Simulation summary

Crystal & Case & Functional & Remark & Result \\
\hline
amorphous SiO2 with 4.1 OH per nm², carrying the product of Ru(chd)(CO)3 → Ru(chd)(CO)2* + CO & H2 adsorbed, 1.45 nm² supercell & transition-state theory on HSE06-D3(BJ)//r2SCAN+rVV10 & not checked against measurements; one patch of a glass that a learned potential made; the precursor's own reaction is doubtful; the slab has a lower form & log10 of the molecular desorption rate constant in s⁻¹ at 150 °C 12.7; log10 of the molecular desorption rate constant in s⁻¹ at 250 °C 12.6; log10 of the molecular desorption rate constant in s⁻¹ at 350 °C 12.5; log10 of the molecular desorption rate constant in s⁻¹ at 450 °C 12.4 \\
clean (100)-oriented TiN surface & bis(ethylbenzene)molybdenum adsorbed on a full inhibitor layer of ethanol (bound by EtOH → C2H5O* + ½ H2; 6.7 per nm²), 1.78 nm² supercell & transition-state theory on rev-vdW-DF2//r2SCAN+rVV10 & not checked against measurements; its electronic state is in doubt; with estimated vibrations & log10 of the molecular desorption rate constant in s⁻¹ at 150 °C 12.6 \\
amorphous Si3N4 with 4.3 NH2 and 4.3 NH per nm² & (cyclopentadienyl)tris(dimethylamido)hafnium adsorbed on a full inhibitor layer of butyltrihydroxysilane (bound by Si(nBu)(OH)3 + NH2* → SiC4H11O3* + NH3; 3.4 per nm²), 1.16 nm² cell & transition-state theory on r2SCAN+rVV10 & not checked against measurements; one patch of a glass that a learned potential made; the slab has a lower form; with estimated vibrations & log10 of the molecular desorption rate constant in s⁻¹ at 150 °C 11.8 \\
amorphous Al2O3 with 7.2 OH per nm² & HfCl4 adsorbed on a full inhibitor layer of aniline (bound by aniline + OH* → C6H6N* + H2O; 4.5 per nm²), 1.11 nm² cell & transition-state theory on optB88-vdW//r2SCAN+rVV10 & not checked against measurements; one patch of a glass that a learned potential made; the slab has a lower form; with estimated vibrations & log10 of the molecular desorption rate constant in s⁻¹ at 150 °C 12.4 \\
pristine Ru(0001) & tricarbonyl(trimethylenemethane)ruthenium adsorbed on a full inhibitor layer of methanesulfonic acid (bound by MeSO3H → CH3SO3* + ½ H2; 5.7 per nm²), 1.57 nm² supercell & transition-state theory on optB88-vdW//r2SCAN+rVV10 & not checked against measurements; with estimated vibrations & log10 of the molecular desorption rate constant in s⁻¹ at 150 °C 12.7 \\
bare W(110) & Mo(CO)6 adsorbed on a full inhibitor layer of trimethoxy(propyl)silane (bound by Si(nPr)(OMe)3 → SiC5H13O2* + CH2O* + ½ H2; 2.0 per nm²), less one molecule per cell,, 1.48 nm² cell & transition-state theory on rev-vdW-DF2//r2SCAN+rVV10 & not checked against measurements; the reference layer relaxed to a lower form; with estimated vibrations & log10 of the molecular desorption rate constant in s⁻¹ at 150 °C 11.8 \\
pristine Cu(111) & tetrakis(dimethylamido)hafnium adsorbed on a full inhibitor layer of butylphosphonic acid (bound by BuPO3H2 → PC4H10O3* + ½ H2; 5.4 per nm²), 1.48 nm² supercell & transition-state theory on optB88-vdW//r2SCAN+rVV10 & not checked against measurements; with estimated vibrations & log10 of the molecular desorption rate constant in s⁻¹ at 150 °C 11.5; log10 of the molecular desorption rate constant in s⁻¹ at 250 °C 13.0 \\